- low-density amorphous SiO2, one Ne atom, lowest-energy site in one cell, centered 3.08 Å from the nearest atom of the pristine glass, shortest contact Ne–O 3.08 Å: rev-vdW-DF2 on r2SCAN+rVV10 geometries (remark: not checked against measurements; the glass is a bond-switching model) gas insertion energy E_ins (w.r.t. the free gas, negative for binding) -0.09 eV
- amorphous InGaZnO4 (cooled at 270 K/ps), Ga atom (neighbours O at 1.78, 1.89, 2.00 and 2.02 Å; nearest metal Ga at 2.83 Å; 1.67 Å from the defect) at an O vacancy (charge +1; the missing O was bonded to 1 In and 2 Ga; nearest metals Ga at 1.5 Å, Ga at 1.7 Å, In at 2.4 Å, In at 3.4 Å and In at 3.7 Å): LAK on r2SCAN geometries (remark: a learned potential made the glass; this form is never the stable one in HSE06) s-projected atomic spin population (PAW sphere) 0.038 electrons, atomic p spin population (PAW sphere) 0.050 electrons, d spin density integrated over the atom's PAW sphere 0.013 electrons